DFT results

Ga2O3 in the amorphous state, Ga atom (bonded to 4 O; 3.58 Å from the defect) at an O vacancy (charge +2; the missing O was bonded to 3 Ga; nearest metals Ga at 2.1 Å, Ga at 2.2 Å, Ga at 3.0 Å, Ga at 3.1 Å and Ga at 3.3 Å) / HSE06 on r²SCAN geometries (remark: such values missed their lab check; a learned potential made the glass) / nuclear quadrupole coupling constant C_Q of ⁷¹Ga 20.2 MHz
amorphous phase of In-Ga-Zn-O with 2:3:1 cation stoichiometry, Ga atom (bonded to 4 O; 3.18 Å from the defect) at an O vacancy (charge 0; the missing O was bonded to 2 Ga and 1 Zn; nearest metals Ga at 0.9 Å, Ga at 2.0 Å, Zn at 2.2 Å, Zn at 2.9 Å and Ga at 3.2 Å) / HSE06 on r²SCAN geometries (remark: such values missed their lab check; a learned potential made the glass; includes a lasting rearrangement of the glass) / nuclear quadrupole coupling constant C_Q of ⁷¹Ga 16.0 MHz
amorphous phase of In-Ga-Zn-O with 3:2:1 cation stoichiometry, Ga atom (bonded to 4 O; 3.30 Å from the defect) at interstitial H (charge -1; as a hydroxyl; nearest metals Ga at 2.6 Å, Ga at 2.6 Å, In at 2.6 Å, Ga at 2.6 Å and In at 2.7 Å) / HSE06 on r²SCAN geometries (remark: such values missed their lab check; a learned potential made the glass; it may ionize in a larger cell; metals trap two of the electrons, and in HSE06 such forms are almost never as stable as charge +1) / nuclear quadrupole coupling constant C_Q of ⁷¹Ga -20.4 MHz
amorphous In-Ga oxide (In:Ga = 3:1), Ga atom (bonded to 4 O; to 5 O without the defect; 3.69 Å from the defect) at interstitial H (charge -1; as H on metal; nearest metals In at 1.8 Å, Ga at 2.1 Å, In at 2.7 Å, In at 2.9 Å and In at 3.3 Å) / r2SCAN meta-GGA (remark: such values missed their lab check; a learned potential made the glass; usually not the lowest form at this charge) / nuclear quadrupole coupling constant C_Q of ⁷¹Ga 16.6 MHz / electric field gradient asymmetry parameter 0.81
amorphous phase of In-Ga-Zn-O with 1:1:2 cation stoichiometry, Ga atom (with a share of the trapped electrons; neighbours O at 1.87, 1.93 and 1.93 Å; nearest metal Zn at 2.58 Å; 1.62 Å from the defect) at an O vacancy (charge 0; the missing O was bonded to 1 Ga and 2 Zn; nearest metals Zn at 1.6 Å, Ga at 1.6 Å, Zn at 2.1 Å, Zn at 3.3 Å and Ga at 3.3 Å) / HSE06 on r²SCAN geometries (remark: such values missed their lab check; a learned potential made the glass; includes a lasting rearrangement of the glass) / nuclear quadrupole coupling constant C_Q of ⁷¹Ga -21.4 MHz / electric field gradient asymmetry parameter 0.23
non-crystalline In-Ga oxide of metal composition In:Ga = 1:5, Ga atom (bonded to 4 O; 3.62 Å from the defect) at interstitial H (charge -1; as a hydroxyl; nearest metals Ga at 2.5 Å, Ga at 2.6 Å, Ga at 2.8 Å, Ga at 3.0 Å and Ga at 3.2 Å) / LAK on r²SCAN geometries (remark: such values missed their lab check; a learned potential made the glass; metals trap two of the electrons, and in HSE06 such forms are almost never as stable as charge +1; includes a lasting rearrangement of the glass) / nuclear quadrupole coupling constant C_Q of ⁷¹Ga -19.4 MHz
amorphous Ga-Zn oxide (Ga:Zn = 2:1), Ga atom (bonded to 4 O at 1.82 to 1.94 Å), defect-free, quenched sample 6 / LAK on r²SCAN geometries (remark: such values missed their lab check; a learned potential made the glass) / nuclear quadrupole coupling constant C_Q of ⁷¹Ga -21.5 MHz
amorphous phase of In-Ga-Zn-O with 1:4:1 cation stoichiometry, Ga atom (bonded to 4 O; 2.47 Å from the defect) at an O vacancy (charge +2; the missing O was bonded to 1 In and 2 Ga; nearest metals In at 1.8 Å, Ga at 2.2 Å, Ga at 2.5 Å, In at 3.2 Å and Ga at 3.5 Å) / r2SCAN meta-GGA (remark: such values missed their lab check; a learned potential made the glass; includes a lasting rearrangement of the glass) / nuclear quadrupole coupling constant C_Q of ⁷¹Ga -14.7 MHz / electric field gradient asymmetry parameter 0.86
non-crystalline Ga-Zn oxide of metal composition Ga:Zn = 1:2, Ga atom (bonded to 4 O at 1.83 to 1.95 Å), defect-free, melt-quenched sample 7 / r²SCAN with semicore states (remark: such values missed their lab check; a learned potential made the glass; the sign means little, as η is near 1) / nuclear quadrupole coupling constant C_Q of ⁷¹Ga -13.8 MHz
amorphous Ga-Zn oxide (Ga:Zn = 1:1), Ga atom (bonded to 4 O; 1.79 Å from the defect) at an O vacancy (charge +2; the missing O was bonded to 2 Ga and 1 Zn; nearest metals Ga at 1.8 Å, Zn at 2.5 Å, Ga at 2.6 Å, Ga at 2.7 Å and Ga at 3.4 Å) / HSE06 on r²SCAN geometries (remark: such values missed their lab check; a learned potential made the glass; includes a lasting rearrangement of the glass) / nuclear quadrupole coupling constant C_Q of ⁷¹Ga 24.9 MHz
amorphous Ga-Zn oxide (Ga:Zn = 5:1), Ga atom (neighbours O at 1.83, 1.84, 1.84 and 1.92 Å; nearest metal Ga at 2.81 Å; 3.63 Å from the defect) at interstitial H (charge +1; as a hydroxyl; nearest metals Ga at 2.3 Å, Ga at 2.4 Å, Ga at 2.7 Å, Ga at 2.9 Å and Ga at 3.0 Å) / r2SCAN meta-GGA (remark: such values missed their lab check; a learned potential made the glass) / nuclear quadrupole coupling constant C_Q of ⁷¹Ga 21.1 MHz / electric field gradient asymmetry parameter 0.11
amorphous In-Ga-Zn oxide (In:Ga:Zn = 1:3:6), Ga atom (bonded to 4 O; 3.06 Å from the defect) at an O vacancy holding two H (charge +2; as one H on metal and a hydroxyl; the missing O was bonded to 1 Ga and 3 Zn; nearest metals Ga at 1.6 Å, Zn at 2.1 Å, Zn at 2.1 Å, Zn at 2.6 Å and In at 3.4 Å) / r2SCAN meta-GGA (remark: such values missed their lab check; a learned potential made the glass) / nuclear quadrupole coupling constant C_Q of ⁷¹Ga -18.6 MHz / electric field gradient asymmetry parameter 0.33
non-crystalline In-Ga oxide of metal composition In:Ga = 1:2, Ga atom (bonded to 4 O; 3.18 Å from the defect) at an O vacancy (charge +2; the missing O was bonded to 1 In and 2 Ga; nearest metals Ga at 1.8 Å, In at 2.1 Å, Ga at 2.6 Å, Ga at 3.2 Å and In at 3.3 Å) / HSE06 on r²SCAN geometries (remark: such values missed their lab check; a learned potential made the glass; includes a lasting rearrangement of the glass) / nuclear quadrupole coupling constant C_Q of ⁷¹Ga -7.8 MHz
amorphous phase of In-Ga-Zn-O with 1:1:4 cation stoichiometry, Ga atom (bonded to 4 O; 2.94 Å from the defect) at an O vacancy (charge +2; the missing O was bonded to 1 In, 1 Ga and 2 Zn; nearest metals Zn at 2.1 Å, Zn at 2.3 Å, Ga at 2.3 Å, In at 2.6 Å and Ga at 2.9 Å) / LAK on r²SCAN geometries (remark: such values missed their lab check; a learned potential made the glass) / nuclear quadrupole coupling constant C_Q of ⁷¹Ga -12.3 MHz
amorphous In-Ga oxide (In:Ga = 2:1), Ga atom (bonded to 4 O; 3.75 Å from the defect) at an O vacancy holding one H (charge +1; as H on metal; the missing O was bonded to 1 In and 2 Ga; nearest metals In at 1.6 Å, Ga at 1.9 Å, Ga at 3.2 Å, In at 3.2 Å and Ga at 3.3 Å) / r2SCAN meta-GGA (remark: such values missed their lab check; a learned potential made the glass; includes a lasting rearrangement of the glass; the sign means little, as η is near 1) / nuclear quadrupole coupling constant C_Q of ⁷¹Ga 21.4 MHz / electric field gradient asymmetry parameter 0.91
amorphous In-Ga oxide (In:Ga = 1:1), Ga atom (bonded to 4 O at 1.84 to 1.89 Å), defect-free, quenched sample 7 / LAK on r²SCAN geometries (remark: such values missed their lab check; a learned potential made the glass) / nuclear quadrupole coupling constant C_Q of ⁷¹Ga 15.3 MHz
amorphous phase of In-Ga-Zn-O with 1:2:1 cation stoichiometry, Ga atom (bonded to 5 O; 3.89 Å from the defect) at interstitial H (charge -1; as H on metal; nearest metals Ga at 1.7 Å, In at 2.1 Å, Zn at 3.5 Å, Ga at 3.6 Å and Ga at 3.8 Å) / HSE06 on r²SCAN geometries (remark: such values missed their lab check; a learned potential made the glass; usually not the lowest form at this charge; includes a lasting rearrangement of the glass; the sign means little, as η is near 1) / nuclear quadrupole coupling constant C_Q of ⁷¹Ga -9.8 MHz
amorphous phase of In-Ga-Zn-O with 5:1:3 cation stoichiometry, Ga atom (bonded to 6 O at 1.88 to 2.22 Å), defect-free, melt-quenched sample 6 / LAK on r²SCAN geometries (remark: such values missed their lab check; a learned potential made the glass) / nuclear quadrupole coupling constant C_Q of ⁷¹Ga 20.7 MHz
amorphous InGaZnO4 (cooled at 3 K/ps), Ga atom (bonded to 4 O; 3.96 Å from the defect) at interstitial H (charge -1; as H on metal; nearest metals Zn at 1.6 Å, Ga at 1.7 Å, Zn at 3.0 Å, Ga at 3.2 Å and In at 3.3 Å) / HSE06 on r²SCAN geometries (remark: such values missed their lab check; a learned potential made the glass; usually not the lowest form at this charge) / nuclear quadrupole coupling constant C_Q of ⁷¹Ga 13.5 MHz
amorphous Ga-Zn oxide (Ga:Zn = 1:5), Ga atom (with a share of the trapped electrons; neighbours O at 1.89, 1.92 and 1.94 Å; nearest metal Zn at 2.46 Å; 1.58 Å from the defect) at an O vacancy holding one H (charge -1; as H on metal; the missing O was bonded to 1 Ga and 3 Zn; nearest metals Ga at 1.6 Å, Zn at 1.7 Å, Zn at 2.1 Å, Zn at 2.2 Å and Zn at 3.0 Å) / r2SCAN meta-GGA (remark: such values missed their lab check; a learned potential made the glass; it may ionize in a larger cell; metals trap two of the electrons, and in HSE06 such forms are almost never as stable as charge +1) / nuclear quadrupole coupling constant C_Q of ⁷¹Ga -18.4 MHz / electric field gradient asymmetry parameter 0.49
amorphous phase of In-Ga-Zn-O with 4:1:1 cation stoichiometry, Ga atom (bonded to 4 O; 3.43 Å from the defect) at interstitial H (charge -1; as a hydroxyl; nearest metals Zn at 2.4 Å, In at 2.5 Å, Zn at 2.7 Å, In at 2.8 Å and In at 3.0 Å) / r2SCAN meta-GGA (remark: such values missed their lab check; a learned potential made the glass; it may ionize in a larger cell; metals trap two of the electrons, and in HSE06 such forms are almost never as stable as charge +1) / nuclear quadrupole coupling constant C_Q of ⁷¹Ga 10.9 MHz / electric field gradient asymmetry parameter 0.60
amorphous phase of In-Ga-Zn-O with 2:1:3 cation stoichiometry, Ga atom (bonded to 4 O; 3.19 Å from the defect) at interstitial H (charge -1; as a hydroxyl; nearest metals Zn at 2.1 Å, Zn at 2.3 Å, Zn at 2.4 Å, In at 2.5 Å and In at 2.7 Å) / r2SCAN meta-GGA (remark: such values missed their lab check; a learned potential made the glass; the structure isn't a minimum in HSE06; metals trap two of the electrons, and in HSE06 such forms are almost never as stable as charge +1; includes a lasting rearrangement of the glass) / nuclear quadrupole coupling constant C_Q of ⁷¹Ga 13.2 MHz / electric field gradient asymmetry parameter 0.39
amorphous phase of In-Ga-Zn-O with 2:1:2 cation stoichiometry, Ga atom (bonded to 4 O at 1.82 to 1.86 Å) (the higher in coupling of 2 such), defect-free, melt-quenched sample 5 / LAK on r²SCAN geometries (remark: such values missed their lab check; a learned potential made the glass) / nuclear quadrupole coupling constant C_Q of ⁷¹Ga 13.5 MHz